Computed values

Calculations on SrMg2Cu4 (space group I4/mcm) with r²SCAN yield an ω_p of 5.06 eV, a Fermi velocity v_F (rms) of 6.26 ×10⁵ m/s, a figure of merit ρ_0λ of 12.7 ×10⁻¹⁶ Ω m², a minimum plasma frequency of 4.63 eV, a plasma frequency along the direction where it is highest of 5.81 eV and a ρλ product along the best axis of 9.62 ×10⁻¹⁶ Ω m².